r2SCAN+rVV10 gives orthorhombic AlAs₉In₈ (space group Cmc2₁) a mean atomic volume of 27.4 Å³/atom.
r2SCAN gives Ti3Ru3AlPb (space group I4/mmm) (no spin) a formation enthalpy of -0.60 eV atom⁻¹.
r2SCAN+rVV10 predicts that wurtzite-kesterite AZTS has a mean atomic volume of 22.7 Å³/atom.
r2SCAN+U gives monoclinic Ni₃₈O₄₀Te (space group Cm) a bulk modulus B_0 of 201 GPa.
r2SCAN predicts that La3Fe2Sb6 (space group P21/m) has a shear modulus G of 34 GPa and a Young's modulus E of 87 GPa.
HSE06+D3 gives orthorhombic CsTe₃YZn (space group Cmcm) a net magnetization of 0.00 μ_B/atom.
r2SCAN gives Ru3Be (space group R-3m) a D_calc of 10.37 g/cm³, an energy relative to the most stable decomposition products of 227 meV/atom, an atomisation energy per atom of 5.62 eV atom⁻¹ and an electronic density of states at the Fermi level N(E_F) of 0.95 per eV per atom.
HSE06 predicts that orthorhombic B₁₂Ba₂KLiSe₂ (space group Imm2) has a calculated band gap of 0.00 eV.